CaCdSi2As4 (I-4) by r2SCAN (remark: no self-trapped carrier was found) → self-trapping energy for holes 0.00 eV
AlGeSe3 (P-31m) by r²SCAN+rVV10 (remark: no self-trapped carrier was found) → self-trapping energy for holes 0.00 eV
GaS (R-3m) by r²SCAN+rVV10 (remark: no self-trapped carrier was found) → self-trapping energy for holes 0.00 eV
Tl2ZnSiTe4 (I-42m) by r2SCAN (remark: no self-trapped carrier was found) → self-trapping energy for holes 0.00 eV
La(CN2)F (Cmcm) by r²SCAN+rVV10 (remark: no self-trapped carrier was found) → self-trapping energy for holes 0.00 eV
alpha-Al4SiC4 by r2SCAN (remark: no self-trapped carrier was found) → self-trapping energy for holes 0.00 eV
TiGeO4 (Cmmm) by r2SCAN → self-trapping energy for holes 0.057 eV, position of the hole polaron level relative to the valence band edge 0.73 eV
ordered Ga0.5Al0.5Te (P-6m2) by r²SCAN+rVV10 (remark: no self-trapped carrier was found) → self-trapping energy for holes 0.00 eV
MgZn2P2 (P-3m1) by r²SCAN+rVV10 (remark: no self-trapped carrier was found) → self-trapping energy for holes 0.00 eV
ZnAl2S4 (I-4) by r2SCAN → self-trapping energy for holes 0.30 eV, position of the hole polaron level relative to the valence band edge 1.12 eV
AsS2 (C2/m) by r²SCAN+rVV10 (remark: no self-trapped carrier was found) → self-trapping energy for holes 0.00 eV
ZnHf(BO3)2 (R-3) by r²SCAN+rVV10 → self-trapping energy for holes 0.431 eV, position of the hole polaron level relative to the valence band edge 1.59 eV
RbPbCl3 (Pnma) by r²SCAN+rVV10 → self-trapping energy for holes 0.606 eV, position of the hole polaron level relative to the valence band edge 1.61 eV
BiAlTeO6 (P-31c) by r²SCAN+rVV10 (remark: no self-trapped carrier was found) → self-trapping energy for holes 0.00 eV
BaSrBiSbO6 (R3) by r²SCAN+rVV10 (remark: no self-trapped carrier was found) → self-trapping energy for holes 0.00 eV
KGeP (P63mc) by r²SCAN+rVV10 (remark: no self-trapped carrier was found) → self-trapping energy for holes 0.00 eV
MgBe2N2 (P-3m1) by r2SCAN (remark: no self-trapped carrier was found) → self-trapping energy for holes 0.00 eV
CdAs2 (P43212) by r2SCAN (remark: no self-trapped carrier was found) → self-trapping energy for holes 0.00 eV
Cs3LaF6 (P21/c) by r2SCAN → self-trapping energy for holes 1.80 eV, position of the hole polaron level relative to the valence band edge 4.75 eV
Cu2MgSiTeSe3 (Cm) by r2SCAN (remark: no self-trapped carrier was found) → self-trapping energy for holes 0.00 eV
Ba3NbAs3O (Pnma) by r2SCAN (remark: no self-trapped carrier was found) → self-trapping energy for holes 0.00 eV
ordered Cd0.25Zn0.75Se (P-43m) by r2SCAN (remark: no self-trapped carrier was found) → self-trapping energy for holes 0.00 eV
(C5H9N4)(CH3O3S)·H2O (P-1) by r²SCAN+rVV10 → self-trapping energy for holes 0.405 eV, position of the hole polaron level relative to the valence band edge 0.97 eV
α-B6O by r²SCAN+rVV10 (remark: no self-trapped carrier was found) → self-trapping energy for holes 0.00 eV
BN (Fmm2) by r²SCAN+rVV10 (remark: no self-trapped carrier was found) → self-trapping energy for holes 0.00 eV
CdZnGe2P4 (I-4) by r2SCAN (remark: no self-trapped carrier was found) → self-trapping energy for holes 0.00 eV
AuPS4 (P-1) by r²SCAN+rVV10 (remark: no self-trapped carrier was found) → self-trapping energy for holes 0.00 eV
Zn2AlO2N (Imm2) by r2SCAN (remark: no self-trapped carrier was found) → self-trapping energy for holes 0.00 eV
ordered In0.5Al0.5N (Pna21) by r2SCAN (remark: no self-trapped carrier was found) → self-trapping energy for holes 0.00 eV
ordered Mg0.2Hg0.8Te (I-4m2) by r²SCAN+rVV10 (remark: no self-trapped carrier was found) → self-trapping energy for holes 0.00 eV
Ag3CuS2 (I41/a) by r2SCAN (remark: no self-trapped carrier was found) → self-trapping energy for holes 0.00 eV
Mg2ZnS3 (Cc) by r²SCAN+rVV10 (remark: no self-trapped carrier was found) → self-trapping energy for holes 0.00 eV